Calculated properties

Formula & Space group & System & Theory & Result \\
\hline
KTmO$_{2}$ & R$\bar{3}$m & - & HSEsol & highest spin magnetic moment among all atomic sites 1.943 μB \\
C$_{14}$H$_{20}$CuF$_{12}$N$_{2}$O$_{2}$ & P2/c & at 1.5 GPa & PBEsol+SOC & highest spin magnetic moment among all atomic sites 0.527 μB; largest magnitude of the atomic orbital moment μ$_{L}$ 0.020 μB \\
CoB$_{4}$O$_{7}$ & Cmcm & FM & MS-B86bl & highest spin magnetic moment among all atomic sites 2.709 μB \\
FrMnBi & P4/nmm & on the lattice of FrMnSb & PBEsol & highest spin magnetic moment among all atomic sites 3.826 μB; orbital magnetic moment of the most magnetic element 0.105 μB \\